Simulation summary

Compound, Case, Theory, Remark, Result
BHCl(ads) → BH(ads) + Cl(ads) on the Mo(110) surface, -, harmonic transition-state theory on r2SCAN+rVV10//rev-vdW-DF2, the same calculation in rev-vdW-DF2 missed its lab check on barriers, "log10 k_fwd (s⁻¹) at 200 °C 9.6; log10 k_fwd (s⁻¹) at 300 °C 10.1; log10 k_fwd (s⁻¹) at 400 °C 10.5; lg(k_rev/s⁻¹) at 300 °C, site-normalised, unit coverages 2.4"
one Sb atom on free-standing monolayer 1T-PtS2 with one S vacancy in the upper face, -, RPBE on r2SCAN+rVV10 geometries, the same calculation in r2SCAN+rVV10 missed its lab check; may not be converged, "−ΔE_ads at the most stable site, relative to the free atom 2.42 eV; saddle-point energy for passing through, measured from the free-atom limit 0.24 eV; energy change from an adatom on the pristine sheet to the most stable site -2.14 eV; energy change from an adatom on the pristine sheet to the transition state for crossing the sheet 0.52 eV"
"layered hexagonal Al0.75Sc0.25N alloyed with B (8.33% of the cation sublattice), flat layers imposed", "lattice-matched in plane to wurtzite (0001), biaxially strained by 0%, one SQS supercell (Al32Sc12B4N48)", r2SCAN+rVV10, -, effective coordination number of Al 3.6; mean Al bond length 1.865 Å; effective coordination number of B 2.9; mean B bond length 1.509 Å; effective coordination number of Sc 4.3; mean Sc bond length 2.063 Å
bare (100) face of TiN, "reaction MoCl5 → MoCl4* + Cl* at a full inhibitor layer of methanethiol (bound by MeSH → CH3S* + ½ H2; 6.2 per nm²), less one molecule per cell,, 1.78 nm² supercell, gas pressure 10 Pa", transition-state theory on rev-vdW-DF2//r2SCAN+rVV10, "not checked against measurements; from a constrained structure, not a true saddle; other bonds change too; the rate leaves out the wait in a deeper state, so may be far too fast; the top may be a constrained point on the way into the layer; with estimated vibrations", "log k_b (base 10, backward reaction, s⁻¹) at 400 °C 7.5"
OH adsorbate on (2×1)-reconstructed diamond(100) terminated by one H per surface dimer atom, "coverage 0.99 per nm², reacted: OH2 (with H from the surface, unbound)", ωB97M-V//r2SCAN+rVV10, not checked against measurements, "adsorption energy with surface reaction, referenced to the gas-phase molecule (exothermic negative) -0.86 eV"
isolated Ti atom on free-standing monolayer 1H-MoS2 with one ring bounded by three vacant S columns, at the transition state for crossing the sheet, r2SCAN+rVV10, -, "normal distance to the central plane of the 2D layer 0.43 Å; net Bader charge of Ti 1.03 e; Hirshfeld atomic spin moment, Ti 0.33 μ_B; net spin moment 2 μ_B; closest Ti–Mo distance 2.18 Å; closest Ti–S distance 2.57 Å"
a-Ga-Zn-O (cation ratio Ga:Zn = 1:1), "Zn atom (bonded to 4 O; 3.68 Å from the defect) at interstitial H (charge +1; as a hydroxyl; nearest metals Ga at 2.4 Å, Ga at 2.5 Å, Ga at 2.5 Å, Zn at 2.6 Å and Zn at 2.7 Å)", r2SCAN, "not checked against measurements; a learned potential made the glass; without the cell's charged background, about 0.2 eV higher per unit of positive charge; with the core hole its sign may differ", "Zn 1s binding energy shift without final-state effects, relative to the Zn average in the defect-free film 0.39 eV; defect-induced initial-state shift in the Zn 1s binding energy of the same atom 0.06 eV"
"(100)-oriented Si0.5Ge0.5 with a bare surface (tilted dimers, p(2×2) superstructure)", "O atom (bonded to H and C, and to Si of the surface) of intact adsorbed MeOH, adsorbed at a surface density of 0.82 × 10¹⁴ per cm²", r2SCAN on r2SCAN+rVV10 geometries, one random arrangement of the alloy, O Bader charge (ground state) -1.32 e
"Ge(100)-(2×1) with two H per dimer, one on each dimer atom", "inhibitor layer of (dimethylamino)trimethylsilane (bound by SiMe3(NMe2) + H* → SiC3H9* + C2H7N), simulation cell cross-section 1.28 nm²", optB88-vdW//r2SCAN+rVV10, r2SCAN+rVV10 missed its lab check on layers' densities and losses; the full layer is unfavourable at 200 °C and 100 Pa; this layer may not form, reaction energy per added molecule from 2.3 to 3.1 per nm² 0.26 eV; reaction energy per added molecule from 3.1 to 3.9 per nm² 2.39 eV
P21/c monoclinic phase of HfO2 with Y dopants at 18.8% of cation sites and charge-neutralizing O vacancies at 4.69% of sites, "zero pressure, one Hf26Y6O61 SQS", r2SCAN+rVV10, -, effective coordination number of Y 6.5; mean Y bond length 2.274 Å; effective coordination number of Hf 6.4; mean Hf bond length 2.116 Å; effective coordination number of O 3.3; mean O bond length 2.137 Å
gas-phase reaction Ta(NEt)Me3 → Ta(NEt)Me2 + Me, -, a collision-limit estimate on PBE0-D3(BJ), not checked against measurements, log10 of the upper limit to the high-pressure-limit rate constant (s⁻¹) at 200 °C -18.8; log10 of the upper limit to the high-pressure-limit rate constant (s⁻¹) at 300 °C -12.4; log10 of the upper limit to the high-pressure-limit rate constant (s⁻¹) at 400 °C -7.9
rutile TiO2 supercell (8 formula units) with 1 Al and 1 Ta substituting for Ti atoms, "lowest-energy configuration found, (110) film under -2% biaxial strain, space group Cm, ideal rutile axes with a ≤ b", LDA, "not checked against measurements; for one orientation of the dopants; the cell is polar, so this may be a frozen ferroelectric's response; undoped rutile TiO2 comes out much too soft; includes local shifts around the defects", ionic polarization calculated from formal charges 4.9 μC/cm²